Simulation summary

monoclinic ZrO2 (space group P21/c), Ir on Zr's site; r2SCAN with HSE06 band edges (remark: spin-orbit coupling matters here, and is left out; less sure for a partly filled d or f shell; the carriers may be the host's own; a charge may not be stable; the host's gap may be too narrow); (3+/2+) defect level above the top of the valence band 0.45 eV; (3+/2+) defect level below the bottom of the conduction band 4.76 eV
interstitial H at the metastable form of the coincidence interface of Al-terminated θ-CuAl2(001) with N-terminated WC-type TaN(0001), most stable interstitial site, one solute atom per 1.08 nm², matched at 3:15 surface cells, rotated by 15°, TaN strained by 0.1% and -3.7%; r2SCAN (remark: not checked against measurements; an idealized interface, with no sites tried inside the TaN; the clean interface may be only metastable; a lower structure may exist); segregation energy relative to an interstitial site in bulk CuAl₂ (negative = favourable) -0.50 eV
H-elimination step cyclo[CH₂CH₂CH₂CH₂CH]* → cyclo[CH₂CH₂CH₂CHCH]* + H* on a RhAl(110) slab with Al/Rh termination; rev-vdW-DF2 (remark: this method missed its lab check); activation energy from the adsorbed reactant 0.37 eV
aqueous [Nb(SO₄)(OH)₃(H₂O)₂] complex, distorted octahedral, singlet, ligand bound by 1 sulfuryl O; ligand, in any protonation state: sulfate; ωB97M-V/SMD//B3LYP-D4 with no outer waters; Wiberg bond order from Nb to the ligand's sulfuryl O 0.67; minimum niobium–hydroxide Wiberg bond index 1.02; largest Wiberg index between niobium and any coordinated OH⁻ 1.06; lowest Wiberg index between niobium and an aqua ligand 0.31; maximum Nb–OH₂ Wiberg bond index 0.34
monoclinic HfO₂, Sn_Hf-V_O pair, on the O site with 3 Hf neighbours at a mean 2.08 Å, net spin 0 μB at charge +2 and 1 μB at charge +1, in a metastable form at charge +2; HSE06 (remark: one charge is never the lowest (negative U)); mass-weighted structural difference ΔQ = (Σ m_i ΔR_i²)^½ between charge states +2 and +1 3.78 amu^½ Å; largest atomic displacement between the +2 and +1 charge states 0.26 Å
an adlayer of EtCp on Al/Co-terminated CoAl(110), 0.91 nm² cell; optB88-vdW//rev-vdW-DF2 (remark: not checked against measurements); ΔE_f per adsorbate at 1.1 nm^-2 vs. CH₄(g) and H₂(g), mean 5.67 eV; ΔE_f per adsorbate at 2.2 nm^-2 vs. CH₄(g) and H₂(g), mean 5.67 eV; ΔE_f per adsorbate at 4.4 nm^-2 vs. CH₄(g) and H₂(g), mean 6.16 eV
gas-phase dissociation SiCl2(py)⁻ → SiCl(py) + Cl⁻, py: pyridine; ωB97M-V//ωB97X-D3(BJ) (remark: not checked against measurements); D(0 K) 1.82 eV
amorphous InGaZnO4 of low density (4.75 g/cm³), O atom (bonded to 1 In, 1 Ga and 1 Zn; 3.59 Å from the defect) at interstitial H (charge -1; as H on metal; nearest metals In at 1.9 Å, In at 2.1 Å, In at 2.8 Å, In at 2.8 Å and Zn at 2.9 Å); r2SCAN (remark: not checked against measurements; a learned potential made the glass; the structure isn't a minimum in HSE06; usually not the lowest form at this charge; without the cell's charged background, about 0.2 eV higher per unit of positive charge; with the core hole its sign may differ); ΔE_B(O 1s, initial state) with respect to the pristine-film O average -0.04 eV; initial-state chemical shift of the O 1s XPS binding energy from the same atom's defect-free value -0.32 eV
β-Si3N4 (space group P63/m), As on N's site, charge 0, on the N site with 3 Si at 1.73 to 1.74 Å, atom: N with 3 Si at 1.75 to 1.76 Å, 4.8 Å from the defect; HSE06 ΔSCF on r2SCAN geometries (remark: such values missed their lab check); ΔE_B(N 1s) relative to the same site in the perfect lattice 0.24 eV; N 1s binding energy minus its site-averaged value in the defect-free lattice 0.34 eV
substitutional B atom in the top layer of Cu(111); BEEF-vdW on rescaled rev-vdW-DF2 geometries (remark: the same calculation in rev-vdW-DF2 missed its lab check on pure metals); formation energy of substitutional B at the Cu site relative to BH₃(g) − 3/2 H₂(g) and Cu(s) 0.76 eV; energy change on moving the impurity to this site from an equivalent site 4.1 Å below the surface -0.28 eV
reaction Rh(C2H4)2(acac)(g) + 2 (CH3)3CNH2(g) → Rh(s) + 2 CH2CNH(g) + 2 CH2CO(g) + 9/2 C2H6(g), acac: acetylacetonate; ωB97M-V with measured sublimation enthalpies (remark: this method missed its lab check); Δ_rH(298 K) 3.49 eV
magnesium- and zirconium-codoped wurtzite AlN, with 8.33% and 8.33% of cation sites occupied, respectively, (0001) film at 0% biaxial strain, one quasi-random Al40Mg4Zr4N48 cell; r2SCAN+rVV10 (remark: this method missed its lab check); ε_∞,⊥ 4.57; ion-clamped dielectric constant parallel to c 4.82
lanthanum- and tungsten-doped TiO₂ anatase (2 La and 1 W in place of titanium in 8 formula units), lowest arrangement found, stress-free, space group P1, the ideal anatase cell's axes a ≤ b; r2SCAN+rVV10 (remark: not checked against measurements; the anatase cell is probably only metastable; the anatase cell is partly reconstructed); cell length a 3.796 Å; lattice parameter b 3.929 Å; lattice parameter c 10.830 Å; formula unit volume V_fu 39.65 Å^3; greatest deviation of any interaxial angle from 90° 10.2 degrees
loss of one H atom from adsorbed CH₃N(CH)CHCN(CH₂)CH₃ to the Co(0001) surface, leaving CH₃N(C)CHCN(CH₂)CH₃* and H*; harmonic transition-state theory on r2SCAN+rVV10//rev-vdW-DF2 (remark: the same calculation in rev-vdW-DF2 missed its lab check on barriers; its magnetic state may differ from rev-vdW-DF2's); log10 of the rate constant of the forward reaction in s⁻¹ at 200 °C 6.1; log10 of the rate constant of the forward reaction in s⁻¹ at 300 °C 7.3; log10 of the rate constant of the forward reaction in s⁻¹ at 400 °C 8.2; log10(k_rev/s⁻¹) at 300 °C, per site at unit coverages 4.1
δ-Ni₂Si(100) (axes b < a < c), Ni-terminated: cyclo[C(CH₂CH₃)(SiH)CHCHCHCH]* → cyclo[C(CH₂CH₃)(Si)CHCHCHCH]* + H*; rev-vdW-DF2 (remark: this method missed its lab check); activation energy from the adsorbed reactant 0.03 eV
Si(100)-(2×1):H (one H on each dimer atom) with 6.8 H per nm² replaced by I, reaction H(surface) + HI(g) → I(surface) + H2(g), 1.18 nm² cell; RPBE//r2SCAN+rVV10 (remark: r2SCAN+rVV10 missed its lab check on metals); mean energy change of the reaction on going from zero to this coverage -0.38 eV; coverage-averaged reaction energy, 5.1 nm⁻² → this coverage 0.11 eV
gas-phase reaction Al(CH3CH(CH3)O)(CH3)2 + SiH(OSiH3)3 → AlH(CH3CH(CH3)O)(CH3) + Si(CH3)(OSiH3)3, second reactant: a molecular model of a hydride; surface modeled: silica; ωB97M-V//ωB97X-D3(BJ) (remark: not checked against measurements); enthalpic barrier at 298 K from infinitely separated reactants along the singlet reaction path 83.7 kJ/mol
methylated a-SiO₂ (SiOCH model) with 2.8 Si-CH₃ and 1.4 OH per nm², reaction O-H* + CoCp2 → O-Co(C5H5)* + CpH (CoCp2 = bis(cyclopentadienyl)cobalt) at a full inhibitor layer of acetic acid (bound by AcOH + OH* → C2H3O2* + H2O; 0.7 per nm²), 1.45 nm² cell, gas at 10 Pa; transition-state theory on r2SCAN+rVV10 (remark: not checked against measurements; one patch of a glass that a learned potential made; the slab may have a lower form; with estimated vibrations); E_a for desorption of the gaseous product (Arrhenius, 250 °C) 1.11 eV; log10 of the frequency factor for desorption of the gaseous product in s⁻¹ at 250 °C 19.2; log10 of the desorption rate constant of the gaseous product in s⁻¹ at 250 °C 8.5
MoBr4 adsorbed on Mo(321); detailed balance with unit sticking on RPBE//rev-vdW-DF2 (remark: the same calculation in rev-vdW-DF2 missed its lab check on binding energies); log10 of the desorption rate constant in s⁻¹ at 200 °C -27.5; log10 of the desorption rate constant in s⁻¹ at 300 °C -19.6; log10 of the desorption rate constant in s⁻¹ at 400 °C -14.1
[La(HO₂)(OH)(H₂O)₆]⁺ in aqueous solution, capped square antiprismatic, singlet, ligand bound by 1 O and 1 OH, protonated at coordinated O; ligand, in any protonation state: peroxide; B3LYP-D4/C-PCM with 12 explicit outer waters; average distance between La and the ligand's coordinating O 2.467 Å; mean bond length from La to the ligand's OH 2.691 Å; mean La–OH bond distance 2.487 Å; average lanthanum–water bond length 2.722 Å; number of hydrogen bonds donated to outer-sphere water molecules 12; H-bond count with outer waters (solute as acceptor) 8
zinc- and silicon-codoped wurtzite Al₀.₇₅Sc₀.₂₅N, with 2.08% and 2.08% of cation sites occupied, respectively, stress-free, one quasi-random Al34Sc12SiZnN48 cell, single domain; LDA (remark: not checked against measurements); piezoelectric tensor element e33 2.37 C m⁻²; piezoelectric tensor element e31 -0.76 C m⁻²; piezoelectric tensor element e15 -0.31 C m⁻²; piezoelectric modulus e31,f of a laterally clamped film -2.11 C m⁻²
Mo substituting for Si at the coincidence interface of tetragonal MoSi2(110) with two sheets of graphene, one antisite atom per 0.71 nm², matched at 4:13 surface cells, rotated by 13.9°, graphene strained by 2.1% and 1.8%; RPBE+D4 (remark: the same calculation in r2SCAN missed its lab check; an idealized interface, with no sites tried inside the graphene); Rice–Wang change in the work of separation per antisite atom on the MoSi₂ fracture surface (negative if embrittling) 0.20 eV
gas-phase dissociative electron attachment e⁻ + NiCl2(NMe3) → NiCl(NMe3) + Cl⁻; B2GP-PLYP-D3(BJ)//ωB97X-D3(BJ) (remark: not checked against measurements); E_th (thermochemical, 0 K) -0.62 eV
regular Hf-O bond near the interface of HfO2 on Si(001), 1.7 Å into the amorphous HfO2 from interface 1, the upper (001) face of Si against HfO2, total charge 0, reaction: among the atoms of Hf-O + H2, a step that breaks Si-O and H-H and forms Si-H, O-Hf and O-H; r2SCAN + transition-state theory with a kT/h prefactor (remark: one path at one site in one model; a more direct path may be much lower; an end point may not be fully relaxed; more than one step, with one saddle converged; not checked against measurements); log10(k_rev/s⁻¹) with zero-point energy correction at 125 °C 0.7; log10(k_rev/s⁻¹) with zero-point energy correction at 400 °C 5.9